DFT results

Ta5Nb3 (P4/mmm), (110) surface, 9.3 Å film by GGA-PBEsol → work function 4.7 eV
D019 TiCo3 (10-10), 8.7 Å thin film by r²SCAN (remark: doubtful) → work function 4.2 eV
Y3Pt2AgIn3 (10-10) (P-62m, no. 189), 6.7 Å thin film by r²SCAN → work function 3.4 eV
ZrTe2 (P63mc, no. 186), ultrathin sheet, 2-layer by HSE06+D3(BJ) (remark: doubtful: the result may have an error that comes from the set-up or the analysis) → work function 4.9 eV
CaMgY2 (P4/mmm), (110) surface, 10.6 Å film by GGA-PBEsol → work function 3.1 eV
MgIn8, (001)-oriented slab, approximately 10 Å thick, with Ga on the outermost In sites by GGA-PBEsol (remark: doubtful) → work function 4.0 eV
MgTaPt2 (P4/mmm), (110) surface, 10.1 Å film by HSE → work function 4.5 eV
TaMo (100) (P4/nmm, no. 129), 9.6 Å thin film by r²SCAN+SOC → work function 3.8 eV
Ta2NbWC2 (11-20) (P3m1, no. 156), 4.6 Å thin film by HSE → work function 3.6 eV
Sc3NiAl3Si2 (P-62m), (10-10) surface, 11.3 Å film by vdW-DF2 → work function 3.7 eV
Sr2Ag (001) (C2/m, no. 12), 15.0 Å thin film by HSE → work function 2.5 eV
Sc5HfZn6 (Cmmm), (010) surface, 7.0 Å film by WC → work function 3.0 eV
TiW3 (110) (Fm-3m, no. 225), 11.1 Å thin film by r²SCAN+SOC → work function 4.8 eV
ordered Zr0.25Ti0.75N (100) (I4/mmm, no. 139), 10.8 Å thin film by r²SCAN → work function 2.5 eV
D019 Ti3Sn (10-10) (P63/mmc, no. 194), 5.1 Å thin film by rev-vdW-DF2 → work function 4.6 eV
SrNi2Si (Pmmn), (100) surface, 6.0 Å film by r²SCAN+rVV10 → work function 3.4 eV